DFT results

We ran AM05 on cubic perovskite SrNbO₃ (remark: doubtful: it includes the strain energy of another functional's geometry) and found that its ΔEf is -2.8 eV atom⁻¹.
We ran PET-OMat-S (machine-learned potential) on ordered Ba₀.₅Sr₀.₅HfO₃ (No. 123) ([110] axis strained uniaxially by +1%) (remark: doubtful: the cells may differ in a second way, such as a distortion that only some of them made, so their differences needn't come from the stated change) and found that its E(ε) − E(0) is 0.563 meV atom⁻¹ and its uniaxial stress (tension positive) is 2.563 GPa.